First-principles data

Task: estimate the DFT-r2SCAN result for NbVNi (Amm2) (remark: metallic, and in good metals electrons carry most of the heat).
Answer: Pugh's ratio B/G 2.47, longitudinal sound velocity v_L 6.29 km s⁻¹, S-wave velocity V_S 3.23 km s⁻¹, Debye sound velocity v_D 3.61 km s⁻¹, Debye temperature θ_D 448 K and κ_min 1.2 W/(m K)

Task: estimate the DFT-r2SCAN result for NaAlAs2O7 (P21/c).
Answer: Pugh's ratio B/G 1.85, longitudinal sound velocity v_L 6.32 km s⁻¹, S-wave velocity V_S 3.54 km s⁻¹, Debye sound velocity v_D 3.94 km s⁻¹, Debye temperature θ_D 518 K and κ_min 1.5 W/(m K)

Task: estimate the DFT-r2SCAN result for N3PSr2 (Cmce).
Answer: Pugh's ratio B/G 1.71, longitudinal sound velocity v_L 6.46 km s⁻¹, S-wave velocity V_S 3.71 km s⁻¹, Debye sound velocity v_D 4.12 km s⁻¹, Debye temperature θ_D 503 K and κ_min 1.3 W/(m K)

Experimentally, Bi2O3 (P21/c) has a Debye temperature of 316 K (α).
Q: What does DFT-r2SCAN give for alpha-bismuth trioxide?
A: The Pugh's ratio B/G is 1.79, the longitudinal sound velocity v_L is 3.20 km s⁻¹, the S-wave velocity V_S is 1.81 km s⁻¹, the Debye sound velocity v_D is 2.01 km s⁻¹, the Debye temperature θ_D is 235 K and the κ_min is 0.58 W/(m K).

Q: What does r2SCAN+U give for Mn5O13Sr5 (P4/m)?
A: The Pugh's ratio B/G is 1.55, the longitudinal sound velocity v_L is 6.80 km s⁻¹, the S-wave velocity V_S is 4.00 km s⁻¹, the Debye sound velocity v_D is 4.44 km s⁻¹, the Debye temperature θ_D is 572 K and the κ_min is 1.5 W/(m K).

Q: What does DFT-r2SCAN give for ScRh6Si4 (P-6m2) (remark: metallic, and in good metals electrons carry most of the heat)?
A: The Pugh's ratio B/G is 2.42, the longitudinal sound velocity v_L is 6.48 km s⁻¹, the S-wave velocity V_S is 3.34 km s⁻¹, the Debye sound velocity v_D is 3.74 km s⁻¹, the Debye temperature θ_D is 462 K and the κ_min is 1.3 W/(m K).

Task: estimate the DFT-r2SCAN result for LaTa2Ru3 (P4/mmm) (remark: metallic, and in good metals electrons carry most of the heat).
Answer: Pugh's ratio B/G 2.32, longitudinal sound velocity v_L 4.70 km s⁻¹, S-wave velocity V_S 2.46 km s⁻¹, Debye sound velocity v_D 2.75 km s⁻¹, Debye temperature θ_D 313 K and κ_min 0.78 W/(m K)

Task: estimate the DFT-r2SCAN result for Pd4Sc3Sn (P4/mmm) (remark: metallic, and in good metals electrons carry most of the heat).
Answer: Pugh's ratio B/G 3.87, longitudinal sound velocity v_L 4.61 km s⁻¹, S-wave velocity V_S 2.02 km s⁻¹, Debye sound velocity v_D 2.28 km s⁻¹, Debye temperature θ_D 260 K and κ_min 0.71 W/(m K)